DFT results

Task: estimate the DD-RSH-CAM result for LuNbO4 [F-43m].
Answer: theoretical band gap 9.0 eV

Task: estimate the DFT-HSE06 result for rhombohedral ordered Sc0.4Ga0.2Al0.4N [R-3m] (in the unit cell of Sc2InAl2N5).
Answer: theoretical band gap 1.8 eV

Q: What does DFT-HSE06 give for monoclinic Al3GaN3As [Cm]?
A: The theoretical band gap is 0.0 eV.

Task: estimate the DFT-HSE06 result for trigonal Al3P2As [P3m1] (+2.25% (0001) biaxial strain, out-of-plane dimension fixed).
Answer: theoretical band gap 2.2 eV

Q: What does HISS give for orthorhombic ordered V3Mo0.5W1.5 [Amm2]?
A: The theoretical band gap is 0.0 eV.

Task: estimate the HSE12s result for trigonal Al4YMg [P-3m1].
Answer: theoretical band gap 0.0 eV

Task: estimate the DFT-HSE06 result for TiSi3O8 [Pmmm].
Answer: theoretical band gap 2.7 eV

Q: What does r2SCAN0 give for tetragonal GaCs4Br5 [I4]?
A: The theoretical band gap is 5.5 eV.